Q: What does r²SCAN give for Ca4Mg4Ru3H22 (space group P-43m)?
A: The energy above hull (E_hull) is 0.0 meV per atom, the E_coh is 3.15 eV per atom and the theoretical density is 3.07 g/cm^3.

Task: estimate the HSE06 result for BiInSn2S5 (space group Cmc2_1).
Answer: calculated band gap 1.71 eV

Task: estimate the r2SCAN+rVV10 result for C26H46O4 (space group P-1).
Answer: effective electron mass at 22° to the a* axis 1.8 m0 and electron effective mass at 13° from [1−10] 3.3 m0

Task: estimate the r²SCAN result for Ru2O2F3 (space group C2/c).
Answer: average Bader charge of Ru 1.81 e, average Bader charge of O -0.86 e and average Bader charge of F -0.63 e

Q: What does r²SCAN give for HfRh4Zn2Sn (space group P4/mmm)?
A: The orbital-resolved DOS at E_F for Hf 5d (eV⁻¹ per Hf atom) is 0.14, the orbital-resolved DOS at E_F for Rh 4d (eV⁻¹ per Rh atom) is 0.21, the orbital-resolved DOS at E_F for Zn 3d (eV⁻¹ per Zn atom) is 0.004, the orbital-resolved DOS at E_F for Sn 5s (eV⁻¹ per Sn atom) is 0.030 and the orbital-resolved DOS at E_F for Sn 5p (eV⁻¹ per Sn atom) is 0.18.

Q: What does r2SCAN shifted to the HSE06 gap give for FrRbTeF6 (space group P3)?
A: The RI (long-wavelength limit) is 1.60, the electronic dielectric constant is 2.57, the n(589 nm) is 1.62, the optical birefringence (λ → ∞) is 0.061, the refractive-index anisotropy at 589 nm is 0.066 and the Abbe number V_d is 46.

Task: estimate the r2SCAN + SOC result for C15H12Br2N2 (space group P-1).
Answer: valence-band spin-splitting energy 0.00 meV, spin-splitting parameter α of the valence band 0.00 eV Å, conduction-electron spin splitting 0.00 meV and spin-splitting coefficient α_CB 0.00 eV Å

Task: estimate the r²SCAN result for Ta5Rh4Pd (space group P4/mmm).
Answer: orbital-resolved DOS at E_F for Ta 5d (eV⁻¹ per Ta atom) 0.91, orbital-resolved DOS at E_F for Rh 4d (eV⁻¹ per Rh atom) 0.38 and orbital-resolved DOS at E_F for Pd 4d (eV⁻¹ per Pd atom) 0.28